Simulation summary

compound; space group; case; theory; remark; result
Ag6CSe; P-6m2; -; r²SCAN; doubtful: it includes the strain energy of another functional's geometry; ΔH_f 0.64 eV atom⁻¹
Si4C; Cm, no. 8; +0.5% (0001) biaxial strain; r²SCAN+D3(BJ); -; density of states within about 0.2 eV of the Fermi energy 0.083 states/eV per atom
TiNbO4; I-4m2, no. 119; +1.2% (001) biaxial strain; PBE; -; cell volume per atom 12.6 Å^3/atom
SrYbMg4Sb4; P2/m, no. 10; -; PET-OMat-S (machine-learned potential); without LO-TO splitting; highest-frequency Γ mode without LO–TO splitting 248 cm^-1
NbSiP; P4/nmm, no. 129; -; PBEsol; -; "theoretical density 5.672 g/cm^3; ⟨d_NN⟩ 2.534 Å; cell parameter a 3.397 Å; unit cell dimension c 7.712 Å; average nearest-neighbor distance at the 9-coordinate P site 2.743 Å"
HfWTi2O8; Pmmm, no. 47; -; PBEsol; doubtful; density of states within about 0.4 eV of the Fermi energy 0.437 states/eV per atom
Hf2Ta3CrC6; Cm; -; MACE-MPA-0 (machine-learned potential); without LO-TO splitting; highest-frequency Γ mode without LO–TO splitting 747 cm^-1
MoSnS3Se; P3m1, no. 156; -; PBE; doubtful; density of states within about 0.2 eV of the Fermi energy 0.187 states/eV per atom